First-principles data

According to r2SCAN+rVV10, Li2TiGeO5 in No. 1 has a density ρ of 3.19 g/cm3, an energy relative to competing phases of 165 meV atom⁻¹ and an E_coh of 5.36 eV/atom.
At the r2SCAN+rVV10 level, Mg2MnCrTe4 in C2 shows a formation energy of -0.63 eV/atom.